Simulation summary

| compound | case | functional | remark | stable charge with the Fermi level at the VBM of Ge [e] | stable charge with the Fermi level at the CBM of Ge [e] |
|---|---|---|---|---|---|
| germanium vacancy close to the Ge(001)/SiO₂ interface | 3.4 Å from interface 1 into the Ge, bonded to 4 Ge atoms | TASK | one site in one model; shallow levels aren't counted | -1 | -2 |
| interstitial H near the GeO₂/Ge(001) interface | 5.0 Å from interface 1 in a-GeO₂, bonded to 1 O for q = +1 and to 1 O for q = -1 | HSE06 | one site in one model; shallow levels aren't counted; includes a wider rearrangement of the stack; the H stays a proton, with its electrons on the stack's own atoms; its depth differs with its charge | 1 | -1 |
| interstitial H near the HfO₂/Ge(001) interface | 5.3 Å inside the Ge at interface 2, the lower (001) face against HfO₂, bonds to 2 Ge in the +1 charge state and to 1 Ge in the -1 charge state | HSE06 | one site in one model; shallow levels aren't counted; its depth differs with its charge | 1 | -1 |